DFT results

monoclinic Zr2KF8 [C2/m, monoclinic] by DFT (r2SCAN) => D(EF) 0.26 per eV per atom
trigonal V2AgBr6 [P-31m, trigonal] by r2SCAN+U+rVV10 => D(EF) 0.42 per eV per atom
cubic GaZnNiLi [F-43m, cubic] by DFT (r2SCAN) => D(EF) 0.32 per eV per atom
tetragonal AgTi2HfN [P4/mmm, tetragonal] by DFT (r2SCAN) => D(EF) 0.42 per eV per atom